MgCoRuTa in F-43m
functional: DFT-r2SCAN
density of states N(E) averaged over approximately E$_F$ ± 0.2 eV: 0.133 states/eV per atom
ħω_p (directional average): 1.517 eV
product of resistivity and electron mean free path, averaged over directions: 74.87 10⁻¹⁶ Ω m²

AuPd$_2$RhMg$_4$ in R-3m
functional: DFT-PBEsol
density of states N(E) averaged over approximately E$_F$ ± 0.2 eV: 0.423 states/eV per atom